Calculated properties

Crystal	Symmetry	System	Theory	Remark	Result
amorphous In2O3	-	In atom (bonded to 5 O; 3.96 Å from the defect) at an O vacancy (charge +2; the missing O was bonded to 4 In; nearest metals In at 2.1 Å, In at 2.1 Å, In at 2.6 Å, In at 3.0 Å and In at 3.5 Å)	r2SCAN	not checked against measurements; a learned potential made the glass; without the cell's charged background, about 0.2 eV higher per unit of positive charge; with the core hole its sign may differ	ΔE<sub>B</sub>(In 1s, initial state) with respect to the pristine-film In average -0.07 eV; initial-state In 1s core-level shift (CLS) from the same atom's binding energy in the pristine structure 0.02 eV
zircon-type hafnium silicate	-	Mn substitutional on Hf (Mn<sub>Hf</sub>), charge 0, spin 3/2, about C2v symmetry, nucleus: Si with 4 O at 1.63 to 1.64 Å, 3.68 Å from the atom with the most spin, mean of 2 alike	r²SCAN on HSE06 geometries	-	net spin within the atom's Voronoi cell 0.004 electrons
SnF<sub>4</sub>(001) surface	-	reaction Sn(CF3COO)3* + F* → Sn vacancy + SnF(CF3COO)3(g) at a top Sn atom (originally bonded to 6 F), 1.65 nm² cell	ωB97M-V//r²SCAN+rVV10	not checked against measurements; a state may be metastable	etch product desorption energy 3.31 eV
a-InGaO (In:Ga = 2:1)	-	O atom (bonded to 4 In at 2.15 to 2.36 Å), defect-free, quenched sample 4	r2SCAN	such values missed their lab check; a learned potential made the glass	¹⁷O C_Q 2.65 MHz; quadrupolar asymmetry parameter η<sub>Q</sub> 0.48
pristine Ru(0001)	-	band of the bend of CH bonded to two C and Ru (mixed with the C-C stretch of CH bonded to two C and Ru; the 4th highest in wavenumber of 6 such; 2 modes per cell) at the reacting site after the step RuCp2 → C10H9Ru* + H* (RuCp2 dissociates at a C-H bond of a ring), 1.0 nm² cell	r²SCAN+rVV10	the product may have lower forms	relative contribution of the named vibration to the band 54 %
cuprite cuprous oxide	-	H interstitial defect (H<sub>i</sub>), charge 0, D2d symmetry, local vibrational mode: the highest of 2 found about its light atoms	r2SCAN	-	KE(defect H)/KE(mode) 0.96; angle of the mode eigenvector to a ⟨100⟩ axis at the defect's hydrogen atom 2 degrees
a-InGaO (In:Ga = 1:2)	-	Ga atom (bonded to 5 O; 3.00 Å from the defect) at interstitial H (charge -1; as H on metal; nearest metals Ga at 1.8 Å, In at 2.0 Å, In at 2.1 Å, Ga at 3.0 Å and Ga at 3.6 Å)	r2SCAN	such values missed their lab check; a learned potential made the glass; usually not the lowest form at this charge	⁷¹Ga quadrupole coupling constant (C_Q) -9.9 MHz; quadrupolar asymmetry parameter η<sub>Q</sub> 0.24
reaction Mo(N(CH3)2)4* → Mo(N(CH3)2)3* + N(CH3)2* on Si-terminated tetragonal MoSi2(112) precovered with 4.8 I per nm²	-	1.65 nm² cell	harmonic transition-state theory on rev-vdW-DF2	this method missed its lab check on clean surfaces' barriers; the surface itself rearranges; the layer rearranges into a higher form than its reference, and a lower one may exist; any barrier to entering the layer is left out; only an estimate, as no saddle converged; may be too fast, as any rise to the separated fragments isn't counted	log10(reaction probability per collision from the gas) at 300 °C, site blocking by the layer ignored -7.1
gas-phase reaction Al(CH3CH(CH3)O)(CH3)2 + Si(NH2)(OSiH3)3 → Al(CH3CH(CH3)O)(CH3)(NH2) + Si(CH3)(OSiH3)3	-	second reactant: a molecular model of an amino group on oxide; surface modeled: silicon oxynitride	transition-state theory with Eckart tunneling on ωB97M-V//ωB97X-D3(BJ)	not checked against measurements	log10 rate constant (cm3 molecule-1 s-1, 100 °C, high-P limit) -23.5; log10 rate constant (cm3 molecule-1 s-1, 200 °C, high-P limit) -22.6; log10 rate constant (cm3 molecule-1 s-1, 300 °C, high-P limit) -22.0; log10 rate constant (cm3 molecule-1 s-1, 400 °C, high-P limit) -21.5
amorphous Ga-Zn oxide (Ga:Zn = 2:1)	-	O atom (bonded to 1 Ga and 2 Zn; 3.45 Å from the defect) at an O vacancy (charge 0; the missing O was bonded to 2 Ga and 1 Zn; nearest metals Ga at 1.5 Å, Ga at 1.6 Å, Zn at 2.4 Å, Zn at 3.1 Å and Ga at 3.2 Å)	HSE06 on r²SCAN geometries	such values missed their lab check; a learned potential made the glass	¹⁷O C_Q 4.49 MHz
the gas-phase ion-pair formation e⁻ + Co(acac)(C2H4) → Co(C2H4)⁺ + acac⁻ + e⁻	-	acac: acetylacetonato	r²SCAN-D4//ωB97X-D3(BJ)	not checked against measurements	0 K thermochemical limit for the reaction 8.47 eV
intermediate that forms as the OH⁻ ion splits the Ge–O bond of an aqueous Ge(OGeH<sub>3</sub>)(OH)<sub>2</sub>-OGeH<sub>3</sub> cluster used to model GeO<sub>2</sub>	-	3 further explicit waters, etchant at 1 mol/L, associative path; at this point: adduct	ωB97M-V/SMD//B3LYP-D4	-	Wiberg bond index of the Ge–O bond to the leaving group 0.66; central Ge atomic charge (IAO) 1.68 e; IAO atomic charge on the departing O atom -0.92 e
monoclinic hafnium oxide	P2<sub>1</sub>/c	Zr-La pair (Zr<sub>Hf</sub>–La<sub>Hf</sub>), charge +2, spin 3/2, about C1 symmetry, nucleus: Hf with 7 O at 2.00 to 2.30 Å, 7.45 Å from the atom with the most spin	DD-PBE0 on HSE06 geometries	-	net spin within the atom's Voronoi cell -0.013 electrons
N vacancy complexed with F near the interface of coherently strained Al<sub>0.25</sub>Ga<sub>0.75</sub>N on GaN(0001)	-	1.6 Å into the Al0.25Ga0.75N from interface 2, the N face, (000-1), of GaN against Al0.25Ga0.75N	r2SCAN	one site in one model; not checked against measurements	binding energy of F relative to a free F atom (positive if bound), charge state +2 before and after binding 6.84 eV; binding energy of F relative to a free F atom (positive if bound), charge state +1 before and after binding 4.55 eV; binding energy of F relative to a free F atom (positive if bound), charge state 0 before and after binding 5.25 eV; binding energy relative to an isolated F atom (positive if bound) with the Fermi level at the valence band maximum of GaN 6.71 eV; F binding energy relative to the gas-phase atom (positive when bound, E<sub>F</sub> midway between the VBM and CBM of GaN) 5.53 eV; BE w.r.t. free F atom (positive = bound, E<sub>F</sub> at GaN CB edge) 5.15 eV
ordered AlSb<sub>0.5</sub>As<sub>0.5</sub>	P-4m2	Br substitutional on Sb (Br<sub>Sb</sub>), an ordered alloy	G0W0 from r²SCAN + r²SCAN+rVV10 relaxation energies	spin-orbit coupling matters here, and is left out; not converged with the cell's size; not checked against measurements	(+2/0) charge transition level above the VBM 0.86 eV
rutile tin dioxide	P4<sub>2</sub>/mnm	Mo substitutional on Sn (Mo<sub>Sn</sub>), net spin 1 μB at charge +1 and 2 μB at charge 0	HSE06	such energies were too low in their lab check	vertical photoionization energy for electron emission from charge state 0 1.03 eV; vertical emission energy for radiative hole capture at charge state 0 1.83 eV
monoclinic gallium oxide	-	Si-In pair (Si<sub>Ga</sub>–In<sub>Ga</sub>), charge +1, on the Ga site with 6 O at 1.94 to 2.07 Å and the Ga site with 4 O at 1.84 to 1.87 Å	r2SCAN	-	Bader charge of one O atom 2.8 Å from the defect center -1.50 e; O QTAIM charge (single atom, 2.9 Å from the defect centre, lower-valued of 2 site types there) -1.51 e; Bader charge on a single O atom at 2.9 Å from the defect centre, the higher of 2 distinct values there -1.30 e; Bader charge of one O atom 3.2 Å from the defect center -1.29 e; Bader charge of one O atom 3.3 Å from the defect center -1.30 e; Bader charge of one Ga atom 3.6 Å from the defect center 2.00 e
a-InZnO (In:Zn = 1:3)	-	O atom (bonded to 1 In and 3 Zn; 2.98 Å from the defect) at an O vacancy (charge 0; the missing O was bonded to 2 In and 2 Zn; nearest metals Zn at 1.8 Å, In at 2.2 Å, In at 2.2 Å, Zn at 2.4 Å and Zn at 3.1 Å)	LAK on r²SCAN geometries	such values missed their lab check; a learned potential made the glass; it may ionize in a larger cell	¹⁷O C_Q -2.31 MHz
a-InGaZnO (In:Ga:Zn = 2:1:1)	-	O atom (bonded to 1 In, 1 Ga and 1 Zn; 3.07 Å from the defect) at an O vacancy (charge +2; the missing O was bonded to 1 In, 2 Ga and 1 Zn; nearest metals In at 1.9 Å, Ga at 2.2 Å, Zn at 2.2 Å, Ga at 2.3 Å and Zn at 2.9 Å)	r2SCAN	not checked against measurements; a learned potential made the glass; without the cell's charged background, about 0.2 eV higher per unit of positive charge; with the core hole its sign may differ	ΔE<sub>B</sub>(O 1s, initial state) with respect to the pristine-film O average 0.12 eV; initial-state O 1s core-level shift (CLS) from the same atom's binding energy in the pristine structure 0.56 eV
trimethylsilylated α-cristobalite SiO<sub>2</sub>(101) (2.4 OSiMe3/nm², 2.4 OH/nm²)	-	band of the antisymmetric deformation of CH3 bonded to Si (6 modes per cell) at the reacting site before the step O-H* + HfCl4 → O-HfCl3* + HCl, 1.6 nm² cell	PBEsol	not checked against measurements; one of several forms of this termination	IR intensity per cell from the dynamic dipole normal to the surface 4.9 km/mol
AlN(10-10) slab with each top Al terminated by a single OH and each top N by a single H	-	F atom (in F5W; bonded to W; one of 5 alike) of the adsorbed product of the step O-H* + WF6 → O-WF5* + HF, coverage 1.08 per nm²	HSE06 ΔSCF on r²SCAN+rVV10 geometries	not checked against measurements; the surface is metastable, as it has a lower form; the product may have lower forms	ΔBE(F 1s) vs. F bonded to W in WF<sub>6</sub>(g) -2.49 eV
wurtzite ZnO	P63mc	interstitial N, charge 0, spin 1/2, about Cs symmetry, nucleus: O with 4 Zn at 1.96 to 1.97 Å, 3.21 Å from the atom with the most spin, mean of 2 alike	r²SCAN on HSE06 geometries	the sign means little, as η is near 1	¹⁷O quadrupole coupling constant 0.69 MHz
reaction of adsorbed RhH(CO)<sub>4</sub> with adsorbed O to give adsorbed RhH(CO)<sub>3</sub> and adsorbed CO<sub>2</sub> on Rh(111) pre-covered with 10.2 O atoms per nm²	-	1.57 nm² cell	r²SCAN+rVV10//rev-vdW-DF2	the same calculation in rev-vdW-DF2 missed its lab check on clean surfaces' barriers; it may split as it lands; the barrier may be too high, as the path starts above the reactants' lowest state; the slab's lower magnetic state isn't used	activation energy relative to the separately adsorbed reactants 1.99 eV
ordered Ga<sub>0.5</sub>Al<sub>0.5</sub>Sb	P-4m2	C interstitial defect (C<sub>i</sub>), an ordered alloy	HSE06	a lower state may be missing; spin-orbit coupling matters here, and is left out; a charge may not be stable; this method missed its lab check	(+1/0) charge transition level above the VBM 0.11 eV; (+1/0) charge transition level below the CBM 0.98 eV; (0/-1) charge transition level above the VBM 0.83 eV; (0/-1) charge transition level below the CBM 0.27 eV